DFT results

At the r²SCAN level, NpNi4As2 in P4_2/mnm shows an E_f of -0.56 eV/atom.
At the r²SCAN level, RbTi3N4 in P2_1/m shows an E_f of -1.50 eV/atom.
At the HSE06 level, scheelite HoVO4 shows an E_f of -3.11 eV/atom.
According to r²SCAN, TlSrPb2SnV3O12 in P-1 has an E_f of -2.25 eV/atom.
According to r²SCAN, IrCu3 in P4/nmm has an E_f of 0.04 eV/atom.
At the r²SCAN level, Mg2ZnBeTe4 in I-4 shows an E_f of -0.76 eV/atom.
According to HSE06, AlCrO3 in P63/mmc has an E_f of -2.73 eV/atom.
According to r2SCAN+rVV10, Y7N6F2 in R-3m has an E_f of -2.44 eV/atom.
According to HSE06+D3, RuMo17S36 in Amm2 has an E_f of -0.92 eV/atom.
At the r²SCAN level, ZrCo4B4 in P42/n shows an E_f of -0.45 eV/atom.
At the r2SCAN+rVV10 level, Ga3SbBr6 in P21 shows an E_f of -0.74 eV/atom.
At the r²SCAN level, Zn2Al2Se5 in P2_1 shows an E_f of -0.93 eV/atom.